{"compound": "the gas-phase dissociation MoCl4(PMe3) → MoCl4 + PMe3", "method": "r²SCAN-D4//ωB97X-D3(BJ)", "remark": "not checked against measurements", "bond dissociation energy at 0 K [eV]": 1.39}
{"compound": "SF4Cl → SF4 + Cl (gas phase)", "method": "PBE0-D3(BJ)//ωB97X-D3(BJ)", "remark": "not checked against measurements", "bond dissociation energy at 0 K [eV]": 0.42}
{"compound": "the gas-phase dissociation Ir(thd)(CO)2 → Ir(CO)2 + thd", "system": "thd: 2,2,6,6-tetramethyl-3,5-heptanedionato", "method": "PBE0-D3(BJ)//ωB97X-D3(BJ)", "remark": "not checked against measurements", "bond dissociation energy at 0 K [eV]": 4.64}
{"compound": "SiH2(OH2) → SiH(OH2) + H (gas phase)", "method": "B2GP-PLYP-D3(BJ)//ωB97X-D3(BJ)", "remark": "not checked against measurements", "bond dissociation energy at 0 K [eV]": 3.20}